Q: What does HSEsol give for AlCu in P6/mmm, No. 191 (ε_[1-100] = -2.4%, uniaxial)?
A: The density of states within about 0.2 eV of the Fermi level is 0.244 states/eV per atom, the energy relative to the unstrained cell is 3.255 meV/atom and the uniaxial stress, positive in tension is -3.837 GPa.

Task: estimate the r2SCAN result for LaY4Ta2O12 in Cm, No. 8.
Answer: volume 13.8 Å³ per atom

Task: estimate the MACE-MPA-0+D3(BJ) (machine-learned potential) result for ordered Hg0.5Zn0.5Se in I-42d, No. 122.
Answer: bulk modulus 54 GPa

Q: What does rev-vdW-DF2 give for Lu6In3PN2 in C2/m?
A: The calculated band gap is 0.00 eV.